According to LDA, MoWSeTe3 (P3m1) (remark: doubtful) has an electron band mass of 0.85 m_0.